Calculations on ordered In0.8Al0.2P in I-4, No. 82 with r²SCAN (remark: doubtful: it includes the strain energy of another functional's geometry) yield a heat of formation of -0.5 eV per atom.
With HSE03, we obtain for perovskite NaSbO3 in Pnma (started as Pnma) a computed energy gap of 2.7 eV. When NaSbO3 (ilmenite, R-3) is measured, the band gap is 3.6 eV.
Calculations on MgCdPbGeO6 in R3, No. 146 with mBJ yield an electron effective mass m* of 0.33 m_e.
With r²SCAN, we obtain for TaVS5 in I4mm, No. 107 (at 4 GPa) an electronic density of states near the Fermi level (within about 0.2 eV) of 0.502 states/eV per atom.